Simulation summary

trigonal barium disilicide (P-3m1, trigonal) / PBEsol+D3(BJ) / heat of formation -0.49 eV atom⁻¹; vs experimental value: BaSi2 (Pnma): formation enthalpy -36.6 kcal/mol (298 K)
Pd2Si2Sr (P4/nmm, tetragonal) / PET-MAD-S 1.6 (machine-learned potential) / heat of formation -0.75 eV atom⁻¹
AgAl3CuInY3 (P-6, hexagonal) / DFT (r2SCAN) / heat of formation -0.52 eV atom⁻¹
double perovskite BiCl6Cs2Cu / DFT (PBEsol) / heat of formation -1.39 eV atom⁻¹
Ga5N2PBi2 (R3m) / PET-MAD-S 1.6 (machine-learned potential) / heat of formation -0.05 eV atom⁻¹
U3O8 (triuranium octoxide) (Cmmm, orthorhombic), C222 before optimization / BEEF-vdW (remark: doubtful: it includes the strain energy of another functional's geometry) / heat of formation -3.26 eV atom⁻¹; vs experimental value: U3O8 (Amm2): formation enthalpy -3536 kJ/mol (298 K, combustion calorimetry)
Ca3In2O6 (I4/mmm) / DFT (r2SCAN) / heat of formation -2.38 eV atom⁻¹
Ni5PTl (P4/mmm, tetragonal) / OFR2 / heat of formation -0.18 eV atom⁻¹
Rh2Au4In7Sn (Pm) / PET-OMat-S (machine-learned potential) / heat of formation -0.23 eV atom⁻¹
BaO6SrTaZr (P4/nmm, tetragonal) / hybrid DFT (HSE06) (remark: doubtful: it includes the strain energy of another functional's geometry) / heat of formation -3.15 eV atom⁻¹
Pt5PdSe12 (C2/m) / r2SCAN+D3(BJ) / heat of formation -0.42 eV atom⁻¹
HgZn4Se4Te (R3m) / DFT (PBEsol) / heat of formation -0.49 eV atom⁻¹